First-principles data

## O at the Mo/TaN coincidence phase boundary, (110) plane of Mo against the Ta-terminated (0001) plane of WC-type TaN, most stable interstitial site, one solute atom per 1.05 nm², matched at 15:14 surface cells, rotated by 0.4°, TaN strained by 1.4% and -0.7%
DFT-r2SCAN results
remark: not checked against measurements; an idealized interface, with no sites tried inside the TaN
energy of the segregated solute minus that of the solute on an interstitial site in bulk Mo: -2.62 eV

## H at the Σ3 (111)[1-10] symmetric tilt grain boundary in bcc Mo, one solute atom per 0.69 nm²
DFT-PBEsol results
remark: the same calculation in r2SCAN missed its lab check
segregation energy at the most stable site, relative to an interstitial site in bulk Mo (negative = favorable segregation): -0.98 eV